DFT results

With hybrid DFT (HSE06), we obtain for a nearest-neighbor C_{i}–Ge_{Si} pair in Si (charge +1, spin 1/2, about Cs symmetry, nucleus: Si with 1 C at 1.85 Å, 2 Si at 2.34 Å and 1 Ge at 2.50 Å, 1.85 Å from the atom with the most spin) (remark: sensitive to the k-mesh; rough, as it's sensitive to the k-mesh; the isotropic part lacks core polarization) a principal ²⁹Si hyperfine value (smallest in size) of 32.6 MHz, a principal ²⁹Si hyperfine value (middle in size) of 33.4 MHz and a principal ²⁹Si hyperfine value (largest in size) of 34.0 MHz.